Si (Fd-3m), interstitial H at the coherent twin boundary on (111), charge +1, relative to its lowest site in the bulk
functional: r²SCAN (VASP)
remark: not checked against measurements
site energy (0.0 Å from the fault's middle, beside 2 Si): -0.057 eV
site energy (0.3 Å from the fault's middle, beside 1 Si): 0.812 eV
site energy (1.6 Å from the fault's middle, beside 2 Si): 0.004 eV
site energy (3.1 Å from the fault's middle, beside 2 Si): 0.017 eV
site energy (4.7 Å from the fault's middle, beside 2 Si): 0.006 eV
site energy (7.9 Å from the fault's middle, beside 2 Si): 0.009 eV

SiC (P6₃mc, #186), C_Si at the (0001) double Shockley stacking fault (2SSF) of type (6,2), 4H stacking, Zhdanov numbers ordered toward the Si-polar face, net charge 0, vs. its bulk k site
functional: r²SCAN (VASP)
remark: not checked against measurements
site energy (0.9 Å from the fault's middle towards the anion face, in cubic stacking): 0.007 eV
site energy (1.6 Å from the fault's middle towards the cation face, in cubic stacking): 0.008 eV
site energy (3.5 Å from the fault's middle towards the anion face, in cubic stacking): 0.009 eV
site energy (4.1 Å from the fault's middle towards the cation face, in cubic stacking): 0.017 eV
site energy (13.5 Å from the fault's middle towards the anion face, in hexagonal stacking): 0.044 eV